With DFT-r2SCAN, we obtain for MgMoNi14 (space group P4/mmm) a number of electrons in occupied 4d states per Mo atom of 5.4, a DOS-weighted average of E − EF over occupied Mo 4d states of -3.48 eV, a number of electrons in occupied 3d states per Ni atom of 8.8 and a DOS-weighted average of E − EF over occupied Ni 3d states of -2.22 eV.

Calculations on triclinic C24H42As2Br2Pd (space group P-1, triclinic) with r2SCAN+rVV10 yield a number of electrons in occupied 1s states per H atom of 0.6, a DOS-weighted average of E − E_VBM over occupied H 1s states of -4.97 eV, a number of electrons in occupied 4p states per Br atom of 5.5 and a DOS-weighted average of E − E_VBM over occupied Br 4p states of -1.53 eV.

With DFT-r2SCAN, we obtain for tetragonal La2NiPd4As3 (space group P-4m2, tetragonal) a number of electrons in occupied 5d states per La atom of 2.1, a DOS-weighted average of E − EF over occupied La 5d states of -2.64 eV, a number of electrons in occupied 4f states per La atom of 0.2, a DOS-weighted average of E − EF over occupied La 4f states of -1.97 eV, a number of electrons in occupied 3d states per Ni atom of 8.8 and a DOS-weighted average of E − EF over occupied Ni 3d states of -1.46 eV.

Calculations on orthorhombic NbMnCo (space group Imma, orthorhombic) with DFT-r2SCAN yield a number of electrons in occupied 4d states per Nb atom of 4.4, a DOS-weighted average of E − EF over occupied Nb 4d states of -2.27 eV, a number of electrons in occupied 3d states per Mn atom of 5.7, a DOS-weighted average of E − EF over occupied Mn 3d states of -2.77 eV, a number of electrons in occupied 3d states per Co atom of 7.8 and a DOS-weighted average of E − EF over occupied Co 3d states of -2.11 eV.

Calculations on IrGe (space group Pnma) with DFT-r2SCAN yield a number of electrons in occupied 5d states per Ir atom of 8.1, a DOS-weighted average of E − EF over occupied Ir 5d states of -2.95 eV, a number of electrons in occupied 4s states per Ge atom of 1.4, a DOS-weighted average of E − EF over occupied Ge 4s states of -9.38 eV, a number of electrons in occupied 4p states per Ge atom of 2.7 and a DOS-weighted average of E − EF over occupied Ge 4p states of -4.26 eV.

With DFT-r2SCAN, we obtain for monoclinic EuCdB5O10 (space group P21/c, monoclinic) a number of electrons in occupied 2p states per B atom of 1.1, a DOS-weighted average of E − E_VBM over occupied B 2p states of -5.24 eV, a number of electrons in occupied 2p states per O atom of 4.9 and a DOS-weighted average of E − E_VBM over occupied O 2p states of -3.06 eV.

With DFT-r2SCAN, we obtain for trigonal Rb3BaMg2F9 (space group P-3m1, trigonal) a number of electrons in occupied 4p states per Rb atom of 6.0, a DOS-weighted average of E − E_VBM over occupied Rb 4p states of -7.05 eV, a number of electrons in occupied 5p states per Ba atom of 5.9, a DOS-weighted average of E − E_VBM over occupied Ba 5p states of -8.50 eV, a number of electrons in occupied 2p states per F atom of 5.8 and a DOS-weighted average of E − E_VBM over occupied F 2p states of -0.89 eV.

With r2SCAN+rVV10, we obtain for monoclinic AuSn2Se4 (space group Cc, monoclinic) a number of electrons in occupied 5d states per Au atom of 9.6, a DOS-weighted average of E − EF over occupied Au 5d states of -3.82 eV, a number of electrons in occupied 5s states per Sn atom of 1.5, a DOS-weighted average of E − EF over occupied Sn 5s states of -7.38 eV, a number of electrons in occupied 5p states per Sn atom of 2.0 and a number of electrons in occupied 4p states per Se atom of 4.5.

Calculations on La6Au5Zn (space group Immm) with DFT-r2SCAN yield a number of electrons in occupied 3d states per Zn atom of 9.9 and a DOS-weighted average of E − EF over occupied Zn 3d states of -7.22 eV.

With DFT-r2SCAN, we obtain for tetragonal Ba2Pt3AuGa4 (space group P-4m2, tetragonal) a number of electrons in occupied 4s states per Ga atom of 1.4, a DOS-weighted average of E − EF over occupied Ga 4s states of -6.33 eV, a number of electrons in occupied 4p states per Ga atom of 2.2 and a DOS-weighted average of E − EF over occupied Ga 4p states of -3.21 eV.

With DFT-r2SCAN, we obtain for cubic WFe2 (space group Fd-3m, cubic) a number of electrons in occupied 5d states per W atom of 5.1, a DOS-weighted average of E − EF over occupied W 5d states of -2.73 eV, a number of electrons in occupied 3d states per Fe atom of 6.7 and a DOS-weighted average of E − EF over occupied Fe 3d states of -2.87 eV.

Calculations on triclinic C10H8F3NO (space group P-1, triclinic) with r2SCAN+rVV10 yield a number of electrons in occupied 2p states per C atom of 2.6, a DOS-weighted average of E − E_VBM over occupied C 2p states of -5.24 eV, a number of electrons in occupied 1s states per H atom of 0.7, a DOS-weighted average of E − E_VBM over occupied H 1s states of -5.70 eV, a number of electrons in occupied 2p states per O atom of 4.6 and a DOS-weighted average of E − E_VBM over occupied O 2p states of -3.61 eV.

Calculations on tetragonal MnPd4In3 (space group P4/mmm, tetragonal) with DFT-r2SCAN yield a number of electrons in occupied 3d states per Mn atom of 5.4, a DOS-weighted average of E − EF over occupied Mn 3d states of -3.51 eV, a number of electrons in occupied 4d states per Pd atom of 9.4, a DOS-weighted average of E − EF over occupied Pd 4d states of -3.32 eV, a number of electrons in occupied 5s states per In atom of 1.0 and a DOS-weighted average of E − EF over occupied In 5s states of -6.68 eV.

With DFT-r2SCAN, we obtain for chalcopyrite silver gallium selenide a number of electrons in occupied 4d states per Ag atom of 9.9, a DOS-weighted average of E − E_VBM over occupied Ag 4d states of -3.21 eV, a number of electrons in occupied 4s states per Ga atom of 1.0, a DOS-weighted average of E − E_VBM over occupied Ga 4s states of -7.52 eV, a number of electrons in occupied 4p states per Ga atom of 1.7 and a number of electrons in occupied 4p states per Se atom of 4.6.

With DFT-r2SCAN, we obtain for tetragonal Pa2GeAs3 (space group P-4m2, tetragonal) a number of electrons in occupied 6d states per Pa atom of 3.0, a number of electrons in occupied 5f states per Pa atom of 1.7, a DOS-weighted average of E − EF over occupied Pa 5f states of -1.45 eV, a number of electrons in occupied 4s states per Ge atom of 1.4, a DOS-weighted average of E − EF over occupied Ge 4s states of -7.99 eV and a number of electrons in occupied 4p states per Ge atom of 2.4.

Calculations on orthorhombic Y2SiO4Se (space group Pbcm, orthorhombic) with DFT-r2SCAN yield a number of electrons in occupied 4p states per Se atom of 4.8 and a DOS-weighted average of E − E_VBM over occupied Se 4p states of -1.80 eV.

Calculations on rhombohedral SrGa2As2O7 (space group R32, rhombohedral) with DFT-r2SCAN yield a number of electrons in occupied 4p states per As atom of 1.7, a DOS-weighted average of E − E_VBM over occupied As 4p states of -3.50 eV, a number of electrons in occupied 2p states per O atom of 5.0 and a DOS-weighted average of E − E_VBM over occupied O 2p states of -2.74 eV.

With DFT-r2SCAN, we obtain for Pb2ZrTiO6 (space group Cm) a number of electrons in occupied 6s states per Pb atom of 1.8, a DOS-weighted average of E − E_VBM over occupied Pb 6s states of -5.56 eV, a number of electrons in occupied 6p states per Pb atom of 0.9, a DOS-weighted average of E − E_VBM over occupied Pb 6p states of -3.12 eV, a number of electrons in occupied 4d states per Zr atom of 1.8 and a DOS-weighted average of E − E_VBM over occupied Zr 4d states of -3.41 eV.

Calculations on rhombohedral RhPdPt2 (space group R-3m, rhombohedral) with DFT-r2SCAN yield a number of electrons in occupied 4d states per Rh atom of 8.1, a DOS-weighted average of E − EF over occupied Rh 4d states of -2.82 eV, a number of electrons in occupied 4d states per Pd atom of 9.3, a DOS-weighted average of E − EF over occupied Pd 4d states of -2.68 eV, a number of electrons in occupied 5d states per Pt atom of 8.9 and a DOS-weighted average of E − EF over occupied Pt 5d states of -3.51 eV.

Calculations on C12H16N2O4Se (space group C2) with r2SCAN+rVV10 yield a number of electrons in occupied 2p states per C atom of 2.9, a DOS-weighted average of E − E_VBM over occupied C 2p states of -4.11 eV, a number of electrons in occupied 1s states per H atom of 0.6, a DOS-weighted average of E − E_VBM over occupied H 1s states of -5.73 eV, a number of electrons in occupied 2p states per O atom of 4.9 and a DOS-weighted average of E − E_VBM over occupied O 2p states of -1.86 eV.

Calculations on monoclinic RbK2Tl3Br6 (space group C2/m, monoclinic) with r2SCAN+rVV10 yield a number of electrons in occupied 4p states per Rb atom of 6.0, a DOS-weighted average of E − E_VBM over occupied Rb 4p states of -9.45 eV, a number of electrons in occupied 3p states per K atom of 6.0, a DOS-weighted average of E − E_VBM over occupied K 3p states of -12.23 eV, a number of electrons in occupied 6s states per Tl atom of 2.0 and a DOS-weighted average of E − E_VBM over occupied Tl 6s states of -3.29 eV.

Calculations on cubic YMgZnIn (space group F-43m, cubic) with DFT-r2SCAN yield a number of electrons in occupied 5p states per In atom of 3.0 and a DOS-weighted average of E − EF over occupied In 5p states of -2.68 eV.

With DFT-r2SCAN, we obtain for tetragonal LaCo2B2C (space group I4/mmm, tetragonal) a number of electrons in occupied 2p states per B atom of 2.6, a DOS-weighted average of E − EF over occupied B 2p states of -3.98 eV, a number of electrons in occupied 2p states per C atom of 3.3 and a DOS-weighted average of E − EF over occupied C 2p states of -4.37 eV.

With DFT-r2SCAN, we obtain for orthorhombic MnGeO (space group Pmn21, orthorhombic) a number of electrons in occupied 2p states per O atom of 5.1 and a DOS-weighted average of E − EF over occupied O 2p states of -5.50 eV.